First-principles data

Crystal, Space group, System, Functional, Remark, Result
HgNa2Se2, I4/mmm, -, r²SCAN, -, lattice parameter a 4.234 Å; unit-cell edge length c 16.36 Å
Fe2UP2, I4/mmm, "uranium-site niobium (Nb_U), 1 in 5", GGA-PBEsol, -, lattice parameter a 3.725 Å; unit-cell edge length c 9.201 Å; average nearest-neighbor distance at the 16-coordinate dopant site 2.900 Å; ΔV_atom/V_atom -1.793 %
TiVPt6, P4/mmm, "Cu substituting for Pt (next to 8 Pt and 4 V), 1 in 24", r²SCAN, -, lattice parameter a 3.911 Å; unit-cell edge length c 7.784 Å; average nearest-neighbor distance at the 12-coordinate dopant site 2.743 Å; ΔV_atom/V_atom -0.563 %
W7Nb, P4/mmm, "niobium-site chromium (Cr_Nb), 1 in 4", r²SCAN, -, lattice parameter a 4.485 Å; unit-cell edge length c 6.342 Å; average nearest-neighbor distance at the 8-coordinate dopant site 2.712 Å; ΔV_atom/V_atom -1.068 %
NiPdCo4Fe6, P4mm, "iron-site manganese (Mn_Fe) (site 6 of 6), 8.33% Mn", GGA-PBEsol, -, lattice parameter a 2.758 Å; unit-cell edge length c 18.02 Å; average nearest-neighbor distance at the 14-coordinate dopant site 2.587 Å; ΔV_atom/V_atom 0.442 %
Si8Ge5Sn3, P3m1, -, r²SCAN, -, lattice parameter a 4.031 Å; unit-cell edge length c 26.65 Å
Mn2CaAs2, P-3m1, "arsenic-site tellurium (Te_As), 1 in 12", r²SCAN, -, lattice parameter a 4.245 Å; unit-cell edge length c 7.001 Å; average nearest-neighbor distance at the 4-coordinate dopant site 2.763 Å; ΔV_atom/V_atom 1.472 %
Tl2SeBr6, I4/m, -, r²SCAN, -, lattice parameter a 7.286 Å; unit-cell edge length c 10.77 Å
ordered Ag3In0.5Al0.5, R-3, "indium-site cadmium (Cd_In), 1 in 4", r²SCAN, -, lattice parameter a 7.711 Å; unit-cell edge length c 8.470 Å; average nearest-neighbor distance at the 12-coordinate dopant site 2.970 Å; ΔV_atom/V_atom -0.423 %
ordered chalcopyrite zinc tin phosphide, -, "tin-site yttrium (Y_Sn), 1 in 8", GGA-PBEsol, -, lattice parameter a 5.614 Å; unit-cell edge length c 11.44 Å; average nearest-neighbor distance at the 4-coordinate dopant site 2.662 Å; ΔV_atom/V_atom 1.084 %
A15 Nb3Ge, Pm-3n, "Cd substituting for Nb, 1 in 24", r²SCAN, -, lattice parameter a 5.153 Å; average nearest-neighbor distance at the 14-coordinate dopant site 3.052 Å; ΔV_atom/V_atom 0.543 %
δ-SnAu, P6_3/mmc, "tin-site silicon (Si_Sn), 12.5% Si", r²SCAN, -, lattice parameter a 4.308 Å; unit-cell edge length c 5.586 Å; average nearest-neighbor distance at the 6-coordinate dopant site 2.644 Å; ΔV_atom/V_atom -2.898 %
Cu2ZnGeSTe3, Cm, -, r²SCAN, -, lattice parameter a 8.230 Å; cell parameter along the b axis 8.304 Å; unit-cell edge length c 7.086 Å
CuPN2, I-42d, "copper-site vanadium, 1 in 8", r²SCAN, -, lattice parameter a 4.494 Å; unit-cell edge length c 7.667 Å; average nearest-neighbor distance at the 4-coordinate dopant site 2.131 Å; ΔV_atom/V_atom 1.152 %
wolframite-type nickel molybdate, -, "nickel-site gallium (Ga_Ni), 1 in 4", r²SCAN, not the ground state, lattice parameter a 4.565 Å; cell parameter along the b axis 5.633 Å; unit-cell edge length c 4.879 Å; average nearest-neighbor distance at the 6-coordinate dopant site 1.990 Å; ΔV_atom/V_atom -0.299 %
Al4Ag3, R3m, "aluminum-site gallium (Ga_Al) (site 4 of 4), 1 in 16", r²SCAN, -, lattice parameter a 2.922 Å; unit-cell edge length c 46.74 Å; average nearest-neighbor distance at the 12-coordinate dopant site 2.856 Å; ΔV_atom/V_atom 0.156 %
Zr2InN, P21/m, "O substituting for N, 1 in 8", r²SCAN, -, lattice parameter a 3.256 Å; cell parameter along the b axis 4.642 Å; unit-cell edge length c 9.255 Å; average nearest-neighbor distance at the 6-coordinate dopant site 2.315 Å; ΔV_atom/V_atom -0.102 %
CsAcTe2, Cmcm, -, r²SCAN, -, lattice parameter a 4.900 Å; cell parameter along the b axis 8.484 Å; unit-cell edge length c 17.96 Å; density 5.473 g cm⁻³; average nearest-neighbor distance 3.494 Å; mean interatomic distance between actinium and its 6 nearest neighbouring atoms 3.363 Å
cobalt sulfarsenide, Pmn2_1, "sulfur-site oxygen (O_S), 1 in 8", r²SCAN, -, lattice parameter a 3.439 Å; cell parameter along the b axis 4.558 Å; unit-cell edge length c 5.505 Å; average nearest-neighbor distance at the 4-coordinate dopant site 2.196 Å; ΔV_atom/V_atom -2.147 %
ordered ZrSnS3.5Se0.5, P3m1, "sulfur-site bromine (Br_S) (site 5 of 7), 3.57% Br", r²SCAN+D3(BJ), -, lattice parameter a 3.686 Å; unit-cell edge length c 23.82 Å; average nearest-neighbor distance at the 3-coordinate dopant site 2.804 Å; ΔV_atom/V_atom 0.385 %
zirconium monophosphide, R3m, -, r²SCAN, -, lattice parameter a 3.678 Å; unit-cell edge length c 19.17 Å
AuNb3, Pm-3n, "gold-site scandium (Sc_Au), 1 in 8", r²SCAN, -, lattice parameter a 5.232 Å; average nearest-neighbor distance at the 12-coordinate dopant site 2.934 Å; ΔV_atom/V_atom 0.868 %
NiHf4Ge, I422, -, r²SCAN, -, lattice parameter a 6.471 Å; unit-cell edge length c 5.327 Å
Ag2BaSiSTe3, P1, "tellurium-site bismuth (Bi_Te) (site 3 of 3), 8.33% Bi", r²SCAN, -, lattice parameter a 6.528 Å; cell parameter along the b axis 6.867 Å; unit-cell edge length c 7.012 Å; average nearest-neighbor distance at the 3-coordinate dopant site 2.809 Å; ΔV_atom/V_atom 0.214 %